Calculated properties

compound	symmetry	theory	modulus of elasticity in shear [GPa]	elastic modulus (E) [GPa]
HfF4	C2/c	r²SCAN	87	218